Computed values

formula	symmetry	case	theory	193 nm refractive index calculated with the HSE06 hybrid functional	birefringence at 193 nm from the HSE06 band structure
LuLi₃At₆	P312, trigonal	wavelength: 193	DFT-HSE06	2.36	0.172